Computed values

According to r2SCAN, a Si dopant on a Ge site (Si_{Ge}) in Ag1 Ba1 Ge1 Mg2 (I4mm) (sublattice concentration 1/5) has a lattice constant a of 4.574 Å, a lattice constant c of 12.16 Å, a mean distance from the doped site to its 5 nearest neighbours of 2.746 Å and a change in volume per atom of -0.280 %. According to r2SCAN, a Ga dopant on an Au site (Ga_{Au}) in Au2 In3 Sb1 (P-4m2) (sublattice concentration 1/8) has a lattice constant a of 4.712 Å, a lattice constant c of 6.659 Å, a mean distance from the doped site to its 8 nearest neighbours of 2.912 Å and a change in volume per atom of 0.678 %. According to r2SCAN, an Ag dopant on an Ir site (Ag_{Ir}) in L12 TaIr3 (Pm-3m) (sublattice concentration 1/24) has a lattice constant a of 3.905 Å, a mean distance from the doped site to its 12 nearest neighbours of 2.793 Å and a change in volume per atom of 0.496 %. According to r2SCAN, In1 Ni2 Pd1 Sb1 (P3m1) has a lattice constant a of 4.200 Å and a lattice constant c of 5.354 Å. At the r2SCAN level, a Sc dopant on a Ga site (Sc_{Ga}) in D03 Fe3Ga (12.5% Sc doping) shows a lattice constant a of 5.830 Å, a mean distance from the doped site to its 8 nearest neighbours of 2.562 Å and a change in volume per atom of 1.811 %. At the r2SCAN level, In substituting for Y in Y2MnS4 (I41/amd) (1 in 8) shows a lattice constant a of 7.820 Å, a lattice constant c of 11.04 Å, a mean distance from the doped site to its 6 nearest neighbours of 2.667 Å and a change in volume per atom of -0.986 %. According to r2SCAN, an As dopant on a Se site (As_{Se}) (site 2 of 2) in Al2 Cu2 S1 Se3 (C2) (sublattice concentration 1/18) has a lattice constant a of 12.19 Å, a lattice constant b of 5.523 Å, a lattice constant c of 5.524 Å, a mean distance from the doped site to its 4 nearest neighbours of 2.361 Å and a change in volume per atom of 0.124 %. According to r2SCAN, La2 Rh1 Si3 (P6/mmm) has a lattice constant a of 8.293 Å and a lattice constant c of 4.371 Å. At the r2SCAN level, Mo1 Ta1 W4 (P2_1/m) shows a lattice constant a of 5.524 Å, a lattice constant b of 4.497 Å and a lattice constant c of 7.799 Å. According to r2SCAN, Au1 Pd6 Sb2 (C2/m) has a lattice constant a of 8.789 Å, a lattice constant b of 4.080 Å and a lattice constant c of 8.535 Å. At the r2SCAN level, Hg substituting for Zn (site 3 of 3) in Zn7Al (P-6m2) (1 in 21) (remark: doubtful: the k-mesh, or the interpolation on it, may be too coarse) shows a lattice constant a of 5.130 Å, a lattice constant c of 5.542 Å, a mean distance from the doped site to its 12 nearest neighbours of 2.986 Å and a change in volume per atom of 7.966 %. At the r2SCAN level, bismuth sulfide (P-1) shows a lattice constant a of 4.052 Å, a lattice constant b of 8.969 Å and a lattice constant c of 11.30 Å. According to r2SCAN, a Rh dopant on a Ta site (Rh_{Ta}) in cubic double perovskite strontium aluminum tantalate (sublattice concentration 1/4) has a lattice constant a of 7.765 Å, a mean distance from the doped site to its 6 nearest neighbours of 1.956 Å and a change in volume per atom of -0.848 %. According to r2SCAN, Ca6 Se8 Y1 (I4/mmm) has a lattice constant a of 8.364 Å and a lattice constant c of 11.83 Å. According to HSE06, Al1 Cu1 Hg2 S4 (I-4) has a lattice constant a of 5.632 Å, a lattice constant c of 11.08 Å, a density of 5.857 g/cm³, a mean distance to the nearest neighbour of 2.350 Å and a mean distance from Hg to its 4 nearest neighbours of 2.566 Å. At the PBEsol level, Zr2Ti4MoN7 (C2/m) shows a lattice constant a of 9.682 Å, a lattice constant b of 4.341 Å, a lattice constant c of 6.832 Å, a density of 6.643 g/cm³, a mean distance to the nearest neighbour of 2.093 Å and a β of the conventional cell of 98.62 °. At the PBEsol level, InSbO3 (R3m) shows a lattice constant a of 5.942 Å, a lattice constant c of 7.700 Å, a density of 6.020 g/cm³, a mean distance to the nearest neighbour of 2.026 Å and a shortest distance between two atoms of 2.009 Å. At the r2SCAN level, a Zr dopant on an Y site (Zr_{Y}) (site 2 of 2) in Cu5 La1 Y4 (P4/mmm) (sublattice concentration 1/16) shows a lattice constant a of 3.480 Å, a lattice constant c of 17.51 Å, a mean distance from the doped site to its 8 nearest neighbours of 2.765 Å and a change in volume per atom of -1.020 %. At the HSE06+D3 level, Mo2 S4 Te2 W1 (Cm) shows a lattice constant a of 13.43 Å, a lattice constant b of 3.250 Å, a lattice constant c of 10.13 Å, a density of 6.943 g/cm³, a mean distance to the nearest neighbour of 2.448 Å and a β of the conventional cell of 124.8 °. At the r2SCAN level, Au2 Ba5 Ga1 (I4/mcm) shows a lattice constant a of 8.802 Å and a lattice constant c of 16.09 Å. At the r2SCAN level, a Cl dopant on a S site (Cl_{S}) in beta-mercury sulfide (3.7% Cl doping) shows a lattice constant a of 5.951 Å, a mean distance from the doped site to its 4 nearest neighbours of 2.913 Å and a change in volume per atom of 1.137 %. At the HSE06 level, Li4H4Zn4C4SeO15 (Cm) shows a lattice constant a of 11.00 Å, a lattice constant b of 6.714 Å and a lattice constant c of 11.07 Å. According to r2SCAN, ordered Sn0.4Si0.1Ge0.5 (Cm) has a lattice constant a of 14.10 Å, a lattice constant b of 4.237 Å and a lattice constant c of 10.44 Å. At the r2SCAN level, a Si dopant on a Ga site (Si_{Ga}) in Ga3 Ge2 O14 Sr3 Ta1 (P321) (sublattice concentration 1/6) shows a lattice constant a of 8.355 Å, a lattice constant c of 5.157 Å, a mean distance from the doped site to its 4 nearest neighbours of 1.648 Å and a change in volume per atom of -0.290 %.